| formula | space group | case | method | remark | result |
|---|---|---|---|---|---|
| trigonal MoTeSe | P321 | (0001) surface plane | r2SCAN+rVV10 | - | ionization potential 4.49 eV |
| In2Ga3AlAs6 | P1 | - | the study of doping limits (r2SCAN+rVV10, against HSE06's band edges) | - | p-type doping limit above the valence-band top -0.78 eV; n-type doping limit below the conduction-band bottom -0.40 eV |
| trigonal Rb₂HfF₆ | P3̄m1 | - | DFT (r2SCAN) | - | magnetic moment 0.00 μB/atom |
| rhombohedral UB₂C | R3̄m | - | DFT (r2SCAN) | - | magnetic moment 0.00 μB/atom |
| trigonal La₂O₂Se | P3̄m1 | - | DFT (r2SCAN) | - | magnetic moment 0.00 μB/atom |
| LuSc(BO3)2 | R-3 | - | hybrid DFT (HSE06) | - | computed least direct gap 6.59 eV; computed band gap with spin-orbit coupling 6.58 eV |
| tetragonal Be₄PaN₄ | I4₁/amd | - | DFT (r2SCAN) | the magnetic order is undecided | magnetic moment 0.11 μB/atom |
| rhombohedral Gd₅Lu₃O₁₂ | R3̄ | - | DFT (r2SCAN) | - | shear modulus 64 GPa; Young's modulus 167 GPa |
| orthorhombic CsCuUTeSe₂ | Cmcm | - | r2SCAN+rVV10 | - | volume 31.9 Å³/atom |
| monoclinic Mg₁₁CdZn₁₂O₂₄ | Pm | (101̄) surface plane | r2SCAN+rVV10 | - | semilocal electron affinity 4.17 eV; semilocal ionisation energy 6.53 eV |
| monoclinic LiSr₂Nb₅O₁₀ | P2₁ | - | DFT (r2SCAN) | - | formation energy -2.78 eV/atom |
| trigonal Sc₄N₃H₃ | P3̄m1 | - | DFT (r2SCAN) | - | magnetic moment 0.00 μB/atom |